With r2SCAN+rVV10, we obtain for Zn2InAlO5 in P63/mmc (+2% biaxial strain in the (0001) plane, other dimensions held) a strain energy per atom of 10.75 meV atom⁻¹ and an average in-plane stress (tensile positive) of 7.300 GPa.
With SevenNet-l3i5 (machine-learned potential), we obtain for In2Ga3AlN6 in Cm (+3% biaxial strain in the (001) plane, other dimensions held) a strain energy per atom of 24.25 meV atom⁻¹ and an average in-plane stress (tensile positive) of 9.461 GPa.
Calculations on Ti2LaKO6 in Amm2, orthorhombic (biaxial ε∥ = -2%, (001) plane) with PET-MAD-S 1.6 (machine-learned potential) yield a strain energy per atom of 11.20 meV atom⁻¹ and an average in-plane stress (tensile positive) of -7.801 GPa.
Calculations on Au2Ag in Immm, orthorhombic (biaxial ε∥ = -4.5%, (001) plane) with EAM (force field) yield a strain energy per atom of 37.99 meV atom⁻¹ and an average in-plane stress (tensile positive) of -7.286 GPa.
Calculations on AlGaCu2Te4 in I-4, tetragonal (-1.2% [100] uniaxial strain) with MACE-MPA-0+D3(BJ) (machine-learned potential) yield a strain energy per atom of 0.459 meV atom⁻¹ and a uniaxial stress σ (positive in tension) of -0.444 GPa.
Calculations on TaAlO4 in Pbcn, orthorhombic (biaxial ε∥ = -1.6%, (010) plane) with DFT-PBEsol yield a strain energy per atom of 7.264 meV atom⁻¹ and an average in-plane stress (tensile positive) of -7.331 GPa.
Calculations on BeGeCTe in I2_12_12_1, orthorhombic (-1.6% [100] uniaxial strain) with DFT-PBEsol yield a strain energy per atom of 1.201 meV atom⁻¹ and a uniaxial stress σ (positive in tension) of -1.290 GPa.
With PET-OMat-S (machine-learned potential), we obtain for SnMnCu2 in Ama2, orthorhombic (+1% [100] uniaxial strain) (remark: not the ground state) a strain energy per atom of 0.568 meV atom⁻¹ and a uniaxial stress σ (positive in tension) of 1.217 GPa.
With r2SCAN+D3(BJ)-ATM, we obtain for gamma-InSe in R3m, rhombohedral (+3% [0001] uniaxial strain) a strain energy per atom of 1.808 meV atom⁻¹ and a uniaxial stress σ (positive in tension) of 0.600 GPa.
With DFT-r2SCAN, we obtain for YLaO3 in P-3m1, trigonal (biaxial ε∥ = +3.6%, (0001) plane) a strain energy per atom of 25.27 meV atom⁻¹ and an average in-plane stress (tensile positive) of 7.069 GPa.
With PET-OMat-S (machine-learned potential), we obtain for ZrNF in F-43m, cubic ([001] axis strained by +1%, remaining dimensions unchanged) a strain energy per atom of 1.480 meV atom⁻¹ and a uniaxial stress σ (positive in tension) of 3.960 GPa.
With MACE-MPA-0 (machine-learned potential), we obtain for orthorhombic PtSi in Pnma, orthorhombic (biaxial ε∥ = -1.2%, (001) plane) a strain energy per atom of 3.506 meV atom⁻¹ and an average in-plane stress (tensile positive) of -3.158 GPa.